Simulation summary

Compound & Space group & System & Theory & Calculated E_gap [eV] \\
\hline
MgCd5S3Se3 & P3m1 & - & CAM-B3LYP & 4.46 \\
Co4AgRuAl4 & P2/m & - & HSEsol & 0.00 \\
SrAu2As2 & I4/mmm & - & HSE12s & 0.00 \\
KSrI3 & Cmcm & at 8 gigapascals & HSE06 & 4.25 \\
Al3InSi2S2 & C2 & - & r2SCAN & 1.53 \\
RbSnAs & P3m1 & - & r2SCAN & 0.52 \\
CaGeSi & Imma & - & rVV10 & 0.00 \\
InGeCrF6 & P3 & uniaxially strained by +0.75% along [11-20] & LDA & 1.60 \\